Calculated properties

According to HSE, Mn_Zr in monoclinic zirconium oxide in P2_1/c (charge -1, spin 2, about C1 symmetry, nucleus: Mn with 6 O at 1.89 to 2.28 Å, part of the defect and with the most spin) has a net spin on the atom (in its Voronoi cell) of 3.848 electrons, a net s spin on the atom (in its PAW sphere) of 0.025 electrons, a net p spin on the atom (in its PAW sphere) of 0.027 electrons and a net d spin on the atom (in its PAW sphere) of 3.764 electrons.
According to harmonic transition-state theory on rev-vdW-DF2, the reaction HCOOH* → HCO* + OH* on Ir(111) precovered with 1.9 hfac per nm² (1.61 nm² cell, hfac: hexafluoroacetylacetonate) (remark: this method missed its lab check on clean surfaces' barriers; any barrier to entering the layer is left out) has a log10 of the reaction probability per collision from the gas (300 °C, if the layer doesn't block it) of -2.7.
According to HSE06 on r2SCAN geometries, a Ga atom (bonded to 5 O; 3.91 Å from the defect) at an O vacancy (charge +2; the missing O was bonded to 3 Ga; nearest metals Ga at 1.9 Å, Ga at 2.6 Å, Ga at 2.8 Å, Ga at 3.0 Å and Ga at 3.0 Å) in amorphous gallium-zinc oxide (5:1 Ga:Zn) (remark: such values missed their lab check; a learned potential made the glass; includes a lasting rearrangement of the glass) has a quadrupole coupling C_Q of ⁷¹Ga of -10.4 MHz.
According to r²SCAN, (0001) cleavage through a layer of substitutional Ta on Ru sites in hexagonal elemental ruthenium in P6_3/mmc (15.79 Ta per nm² or 1 per primitive cell of the plane, neutral cell, cut between atomic planes 2.13 Å apart, with Ta in the crystal before cleaving) (remark: may be of another magnetic state) has a Bader charge of Ta of 0.59 e, a shortest Ta-Ta distance of 2.704 Å and an expansion normal to the sheet of 0.42 Å.